Computed values

r2SCAN meta-GGA run on Bi3SiO7 [P6_3] (remark: the magnetic order is undecided) finished: largest atomic magnetic moment = 0.15 μB, net magnetization = 0.08 T, spin polarization ratio at the Fermi energy (absolute value) = 71 %
G0W0 with the Bethe-Salpeter equation (from r²SCAN) run on CaFe2O4-type Al2MgO4 finished: calculated optical energy gap from BSE on top of G0W0 = 8.21 eV, lowest direct exciton energy (G0W0+BSE) = 8.21 eV, calculated exciton binding energy Eb accounted for in the optical band gap = 0.51 eV
G0W0 with spin-orbit coupling run on K3AuTe [Cmcm] finished: calculated band-gap energy = 3.08 eV
DFT (PBEsol) run on Ga3OsBa [Pm-3m] finished: D_calc = 7.96 g/cm^3, formation energy with respect to competing phases = 0 meV atom⁻¹, electronic density of states at the Fermi level N(EF) = 0.40 per eV per atom
r²SCAN+rVV10 run on Au4Ba3Sb4 [Immm] finished: calculated band-gap energy = 0.00 eV
r2SCAN meta-GGA run on Y8Si11N [Imm2], non-spin-polarized finished: D_calc = 4.37 g/cm^3, cohesive energy Ec = 5.16 eV per atom, electronic density of states at the Fermi level N(EF) = 0.355 per eV per atom
r2SCAN meta-GGA run on Lu3SbO7 [Cmcm] finished: formation energy = -3.20 eV per atom
r2SCAN meta-GGA run on HfMgSc2 [P-6m2] finished: D_calc = 5.08 g/cm^3, formation energy with respect to competing phases = 55 meV atom⁻¹, cohesive energy Ec = 4.00 eV per atom, electronic density of states at the Fermi level N(EF) = 1.09 per eV per atom